Simulation summary

According to GGA-PBE, Cs2I (I41/amd) has a formation energy of -1.0 eV per atom.
At the r²SCAN+U level, KNiFeF6 (Imma) shows a formation energy of -2.6 eV per atom.